Computed values

Sn3SSe5 in P31m, no. 157, atomically thin sheet, 1 layer by r2SCAN+D3(BJ) → mean nearest-neighbour (NN) spacing 2.655 Å, vertical height h between the lowest and highest atoms 3.171 Å, cell length a 6.568 Å
TaWS2Se2 in P3m1, Sc substituting for Ta, 1 in 4 by PBE+D3(BJ) → cell length a 3.313 Å, unit cell dimension c 12.39 Å, doped-site bond distance d_avg, averaged over the 6 nearest neighbours 2.576 Å, volume change per atom 1.423 %
Zn2SnSiN4 in Pc, no. 7 by revPBE → me* 0.19 mₑ
SnGeS2 in Pmc21, sheet, 2 layers by HSE06@PBE (remark: doubtful) → electron affinity χ 3.74 eV
Nb3Co8 in C2/m by LDA → net magnetic moment μ 0.44 μB per atom
lanthanum oxide iodide in P4/nmm, no. 129 by SevenNet-l3i5+D3(BJ) (machine-learned potential) → E_f -3.01 eV per atom
HfWO4 (010) surface in Cmmm, no. 65, 13.9 Å film by r2SCAN+rVV10 → DOS near EF (about ±0.2 eV) 0.585 states/eV per atom
FeCoB2 in Amm2, no. 38 by PBE → DOS near EF (about ±0.2 eV) 0.630 states/eV per atom, mean Fermi velocity ⟨vF⟩ 2.048 10⁵ m/s, DOS spin polarization near EF -31.04 %, largest atomic spin magnetic moment 0.989 μB, G_Hill 145.9 GPa, polycrystalline Young's modulus (Hill) 376.8 GPa
ScAlN2 (110) surface in P4/mmm, no. 123, 10.7 Å film by PBE (remark: doubtful: it includes the strain energy of another functional's geometry) → surface energy σ 0.91 J m⁻²
BaAg2SnSe4 in I222, (010) surface, 11.1 Å film by AM05 → valence band maximum below the vacuum level 4.95 eV
In3Ga5Te3Se5 in P3m1, no. 156, neutral selenium vacancy defect (Vac_Se) (site 1 of 5), 48-atom cell, from the pure elements by r2SCAN+rVV10 (remark: doubtful: it includes the strain energy of another functional's geometry) → defect formation enthalpy ΔHf 3.52 eV
Ge3Si3C2 in P3m1, (11-20) surface, 6.7 Å film by PET-OMat-S (machine-learned potential) → surface energy σ 0.45 J m⁻²
B2 KCl in Pm-3m, (110) surface, 15.9 Å film by r²SCAN → mean nearest-neighbour (NN) spacing 3.244 Å, slab thickness d between the centres of the outermost atoms 13.36 Å, smallest interatomic separation 3.213 Å
TiVC2 (10-10) surface in R-3m, no. 166, 4.3 Å film by r²SCAN → DOS near EF (about ±0.2 eV) 0.559 states/eV per atom
Ti5Ge3 in P63/mcm, no. 193, neutral hydrogen in an interstitial position (H_i), 32-atom cell, Ti-rich by PBE (remark: doubtful: it includes the strain energy of another functional's geometry) → defect formation enthalpy ΔHf -0.48 eV
zinc-blende AlAs in F-43m, neutral Al interstitial, 54-atom cell by PBE (remark: doubtful) → cell spin magnetic moment 0.035 μB, largest atomic spin magnetic moment 0.001 μB
Ga2Al3Sb5 in Imm2, no. 44 by r²SCAN → calculated largest eigenvalue gap in the neighborhood of the Fermi level 1.165 eV, calculated HOMO-LUMO energy gap ΔEHL 1.165 eV
Ti3WAl8 in Amm2, no. 38, neutral tungsten-on-titanium antisite (W_Ti) (site 1 of 3), 36-atom cell by r²SCAN → DOS near EF (about ±0.4 eV) 0.480 states/eV per atom
Cd4Te3S in P-43m, no. 215 by Stillinger-Weber (force field) → volume 31.5 A^3/atom
delta-tungsten mononitride (11-20) surface in P-6m2, no. 187, 5.7 Å film by PBEsol → mean nearest-neighbour (NN) spacing 2.089 Å, slab thickness d between the centres of the outermost atoms 4.093 Å, smallest interatomic separation 2.068 Å
platinum disulphide (001) surface in Pa-3, no. 205, 8.7 Å film by r²SCAN (remark: doubtful: the cells may differ in a second way, such as a distortion that only some of them made, so their differences needn't come from the stated change) → electron affinity χ 5.00 eV
Bi3As5 in R3m, no. 160, neutral bismuth-on-arsenic antisite (Bi_As) (next to 3 Bi), 32-atom cell, Bi-rich by TPSS (remark: doubtful: it includes the strain energy of another functional's geometry) → defect formation enthalpy ΔHf 0.54 eV
Ga4AlAs5 (100) surface in I-4, no. 82, 18.0 Å film by HSE06@PBE → valence band maximum below the vacuum level 5.27 eV
InGa3Te2Se2 in P3m1, no. 156 by PBE+D3(BJ) → cell length a 3.993 Å, unit cell dimension c 16.61 Å